Computed values

* BaMg3 [No. 194]: HSE06 (remark: doubtful: it includes the strain energy of another functional's geometry) formation energy from the elements 0.00 eV per atom
* LaHfPd2Ga2 [P-3m1]: PBEsol formation energy from the elements -0.78 eV per atom
* Hf2ThO3I6 [No. 8]: r2SCAN+D3(BJ) formation energy from the elements -2.23 eV per atom
* YZrLi2 [No. 225]: r2SCAN formation energy from the elements 0.34 eV per atom
* Hf5Pt3 [No. 115]: rev-vdW-DF2 (remark: doubtful: it includes the strain energy of another functional's geometry) formation energy from the elements -0.77 eV per atom
* Zn3Pb2SiP6 [No. 5]: PET-OMat-S (machine-learned potential) formation energy from the elements -0.11 eV per atom
* RuNiIr [No. 107]: optB88-vdW formation energy from the elements 0.05 eV per atom
* La2NiTe [No. 166]: PBEsol formation energy from the elements -0.82 eV per atom
* IrAgCu2Al4 [P3m1]: PBEsol formation energy from the elements -0.36 eV per atom
* LiCdSBr [No. 156]: LDA formation energy from the elements -1.24 eV per atom
* CoVO3 [No. 148]: SCAN+rVV10 (remark: doubtful: it includes the strain energy of another functional's geometry) formation energy from the elements -2.10 eV per atom
* Ag4LaY [No. 216]: mBEEF formation energy from the elements -0.24 eV per atom